First-principles data

- Al [Im-3m]: EAM (force field) energy relative to the fcc structure 52.98 meV/atom
- 9R Cu: MEAM (force field) energy relative to the fcc structure 4.96 meV/atom
- Pb [Im-3m]: HSE06 hybrid DFT (remark: doubtful: it includes the strain energy of another functional's geometry) energy relative to the fcc structure 59.30 meV/atom
- hcp Au [No. 194], initial structure: hcp: EAM (force field) energy relative to the fcc structure 9.54 meV/atom